scandium osmium oxide (ScOsO4) in #109 was studied in HSE06, where its heat of formation equals -2.10 eV per atom.
Within r2SCAN+rVV10, potassium lithium magnesium telluride (KLiMgTe2) in #119 is found to have a heat of formation of -1.20 eV per atom.
CuSCN in P63mc was studied in r2SCAN, where its heat of formation equals 0.14 eV per atom.
Within r2SCAN+rVV10, yttrium bismuth hafnium oxide (YBiHfO5) in #61 is found to have a heat of formation of -3.12 eV per atom.
Cu2RhO2F in #62 was studied in r2SCAN, where its heat of formation equals -0.94 eV per atom.
Within r2SCAN+rVV10, Tl2Hg2Cd4Te7 in Cm is found to have a heat of formation of -0.37 eV per atom.
Cu4VO4 in P21/m was studied in HSE06, where its heat of formation equals -1.14 eV per atom.
Within r2SCAN+rVV10, CuTiTeO5 in #2 is found to have a heat of formation of -1.82 eV per atom.